DFT results

Crystal & Space group & Case & Functional & Remark & Result \\
\hline
W–Tl pair (neutral atoms, isolated) & - & lowest electronic state found, head-on collision, by centre-of-mass energy & scalar-relativistic CCSD(T) & not checked against measurements; lacks spin-orbit coupling, which matters here; less sure, as one determinant describes the pair poorly & closest-approach distance at 1 eV 2.185 Å; closest-approach distance at 3 eV 2.067 Å; closest-approach distance at 10 eV 1.839 Å; closest-approach distance at 30 eV 1.580 Å \\
reaction Cu(hfac)* + H* → Cu* + Hhfac* on Cu(111) & - & Hhfac: hexafluoroacetylacetone (enol), hfac: hexafluoroacetylacetonate & harmonic transition-state theory on r2SCAN+rVV10//rev-vdW-DF2 & the same calculation in rev-vdW-DF2 missed its lab check on barriers; the saddle has no imaginary mode on a rigid slab; the saddle is only one stage's, and another may be higher; DFT didn't follow the whole path & log10 of the forward rate coefficient in s⁻¹ per surface site at 200 °C, for unit coverages of the reactants -0.4; log10 of the forward rate coefficient in s⁻¹ per surface site at 300 °C, for unit coverages of the reactants 1.8; log10 of the forward rate coefficient in s⁻¹ per surface site at 400 °C, for unit coverages of the reactants 3.4; log10(k_rev/s⁻¹) at 300 °C, per site at unit coverages 11.8 \\
conversion of one Ru(PF3)5(g) with 5 (CH3)2NNH2(g) to Ru(s), releasing 10 HCN(g), 5 PH3(g) and 15 HF(g) & - & - & r2SCAN+rVV10//rev-vdW-DF2 & this method missed its lab check, putting depositions too far uphill & ΔE_elec of reaction 27.60 eV; Gibbs free energy of reaction at 200 °C and 1 bar partial pressure of each gas 7.17 eV; Gibbs free energy of reaction at 300 °C and 1 bar partial pressure of each gas 3.52 eV; Gibbs free energy of reaction at 400 °C and 1 bar partial pressure of each gas -0.15 eV \\
HfO2-covered GaAs(110) & - & O atom (bonded to 4 Hf at 2.15 to 2.33 Å; 1.8 Å into the amorphous HfO2 from the interface) in a stack & r2SCAN ΔSCF on HSE06 geometries & atoms' shifts narrowly missed their lab check; one small model of the interface & O 1s core-level shift with respect to the mean binding energy in the a-HfO2 interior 0.04 eV \\
low-density amorphous InGaZnO4 (4.75 g/cm³) & - & O vacancy holding one H (charge 0; as H on metal; the missing O was bonded to 1 Ga and 3 Zn; nearest metals Ga at 1.6 Å, Zn at 1.8 Å, Zn at 2.2 Å, Zn at 3.7 Å and Zn at 3.8 Å) & r2SCAN & not checked against measurements; a learned potential made the glass; this form is never the stable one in HSE06 & overall ESR hyperfine broadening from In, Ga and H nuclei (standard deviation σ) 72.5 mT; standard deviation σ of the entire In, Ga and H hyperfine pattern in ESR after removing the nucleus with the largest contribution 28.6 mT; PR_spin (fraction of cell, ≈170 atoms) 0.038 \\
one Ag adatom on free-standing graphene with an isolated C vacancy at a biaxial tensile strain of 6% & - & - & r2SCAN+rVV10 & not checked against measurements; leaving the opening costs more & cross-layer diffusion barrier starting at the landing site 1.20 eV \\
free-standing Hf0.5Zr0.5O2 slab (parent phase: monoclinic P21/c, orientation: (001), cation layers: 6) & - & Hf and Zr in alternate planes, with 2 H2O taken up on each face per 27 Å² cell & r2SCAN+rVV10 & not checked against measurements; sensitive to the arrangement of H & mean M–(μ_2-O) bond distance on the face with the lower vacuum energy level 2.04 Å; mean net Bader charge of O with 2 nearest-neighbor cations at the face with the lower E_vac -1.28 e; mean M–(μ_3-O) bond distance on the face with the lower vacuum energy level 2.10 Å; mean net Bader charge of O with 3 nearest-neighbor cations at the face with the lower E_vac -1.31 e; mean M–(μ_4-O) bond distance on the face with the lower vacuum energy level 2.21 Å; mean net Bader charge of O with 4 nearest-neighbor cations at the face with the lower E_vac -1.35 e \\
InP (F-43m) with Ge on 3.12% of the In sites (6.1×10²⁰ cm⁻³) & - & periodic array of neutral dopants, at the undoped r2SCAN+rVV10 lattice, no spin-orbit coupling & TASK on r2SCAN geometries & not checked against measurements; its carriers are neither clearly free nor bound & VBM energy of the doped crystal relative to the pristine VBM, after alignment at the host cores -0.029 eV; spectral weight retained by the valence band edge 99 %; Ge share of the VB edge 0.3 %; spin splitting at the top of the valence band (E_minority − E_majority) 0.016 eV \\
gaseous MoO2Cl(OtBu)⁻ & - & doublet, anion of: (tert-butoxo)chlorodioxomolybdenum & ωB97X-D3(BJ) & - & E_ZPE 3.626 eV \\
CuAl2 intermetallic & I4/mcm & one O atom captured by the Al monovacancy, O next to 3 Al, including the vacancy's formation, O taken from H2O with release of H2, removed Al referred to the pure element & RPBE on rescaled r2SCAN geometries & not checked against measurements & heat of solution without zero-point correction 0.03 eV; ZPE-corrected solution energy (ZPE from r2SCAN) -0.17 eV \\
H⁺ release by C6H14NO4⁺ in water to form its conjugate base C6H13NO4 & - & ligand, in any protonation state: bicinate & ωB97M-V/C-PCM//B3LYP-D4 with no outer waters and a literature proton hydration energy & the same calculation in ωB97M-V/SMD missed its lab check & acidity constant pK_a at 25 °C -1.4 \\
wurtzite AlN & P63mc & As on Al's site, in its lowest form at each charge & HSE06 & not checked against measurements & ΔV_rel (q = +2, EF = EV) 0.7 Å3; ΔV_rel (q = +2, EF = EC) 14.7 Å3; slope of defect formation energy vs. (001) biaxial tensile strain, charge state +2, Fermi level at VBM 196 meV/%; strain coefficient of the formation energy for uniaxial stress along [100], tension positive, charge state q = +2, EF = VBM 70 meV/% \\
clean Ge(001)-2×1, strained by +1.5% in its plane & - & reaction SiHCl3(g) → SiHCl2* + Cl* (dissociative adsorption; the two halves go to facing atoms of two dimer rows) at whichever two nearby dimer atoms give the lowest path (bare Ge and bare Ge), 2.64 nm² cell & rev-vdW-DF2//r2SCAN+rVV10 & not checked against measurements & adsorption energy prior to reaction, negative for binding -0.42 eV; energy of the product relative to the separated reactants -1.07 eV; product energy referenced to the separated reactants, at the energetically preferred site found -1.37 eV \\
otherwise clean Si(001)-2×1, with its top layer of Ge & - & reaction SiH2* → Si* + H2(g) (elimination from an adsorbed fragment; the group's H leaves with one of its own H atoms) bridging neighbouring atoms of two dimers in one row (Ge and Ge), 2.36 nm² cell & r2SCAN+rVV10 & not checked against measurements; the reference surface relaxed to a lower form & Ea 1.96 eV; backward barrier from the adsorbed products 0.88 eV \\
amorphous oxide of In and Ga in the atomic ratio 3:1 & - & O atom (neighbours Ga at 1.80 Å (which has 4 O), In at 2.16 Å (6 O), In at 2.18 Å (5 O); 2.98 Å from the defect) at an O vacancy (charge +2; the missing O was bonded to 2 In and 1 Ga; nearest metals In at 2.5 Å, In at 2.6 Å, Ga at 2.9 Å, Ga at 3.1 Å and In at 3.5 Å) & r2SCAN & not checked against measurements; a learned potential made the glass; without the cell's charged background, about 0.2 eV higher per unit of positive charge; with the core hole its sign may differ & O 1s binding energy shift without final-state effects, relative to the O average in the defect-free film -0.19 eV; initial-state oxygen 1s core-electron binding energy minus that of the same atom without the defect -0.22 eV \\
gas-phase dissociation GeCl(NMe2) → Ge(NMe2) + Cl & - & - & r2SCAN-D4//ωB97X-D3(BJ) & not checked against measurements & bond strength (BDE, 0 K) 4.21 eV \\